Pd2Ni2GeSi3 (Pm); SevenNet-l3i5 (machine-learned potential) (remark: without LO-TO splitting); highest-frequency Γ mode without LO–TO splitting: 351 1/cm
CdZnO2 (R3m); DFT-LDA; V/N: 13.5 Å³ per atom
Sr2NI (R-3m); DFT (PBE) (remark: without LO-TO splitting); highest-frequency Γ mode without LO–TO splitting: 337 1/cm
ScYN2 (No. 123); rSCAN; lowest q = 0 optical phonon frequency ν_opt (minus sign if imaginary): -106.8 1/cm
ordered GaTe0.5Se0.5 (No. 156); MACE-MPA-0+D3(BJ) (machine-learned potential); V/N: 26.9 Å³ per atom
In4BPAs4 (I4mm); GFN1-xTB (tight binding) (remark: without LO-TO splitting); highest-frequency Γ mode without LO–TO splitting: 674 1/cm
GeSi2N4 (No. 6), ε_biax = +0.5% in the (100) plane; GFN1-xTB (tight binding) (remark: doubtful); me*: 0.83 m_e
In3GaPSb2As (Pmm2), -2% uniaxial strain along [001]; PBE+D3; V/N: 30.1 Å³ per atom
Ga2AlBN4 (Cm), at 1.5 GPa; hybrid DFT (HSE06); calculated E_gap: 3.08 eV
Al4CuRh (No. 123), under 3 GPa pressure; DFT (PBEsol); density of electronic states g(E) within roughly 0.2 eV on either side of the Fermi level: 0.456 states/eV per atom
Sn2MgO3, atomically thin sheet, ε = +4% along the shortest lattice translation, zero transverse strain; DFT-LDA; ionization potential: 5.08 eV
ordered Na0.5Cs0.5Cl0.5I0.5 (No. 123); hybrid DFT (HSE06); calculated E_gap: 4.47 eV